DFT results

ScNbS4 [P2/c] by DFT-HSE06 -> heat of formation -1.32 eV per atom
monoclinic ordered Al2As0.5Sb0.5Bi [P2/m] by DFT-PBEsol -> DOS near E_F (about ±0.2 eV) 0.437 states/eV per atom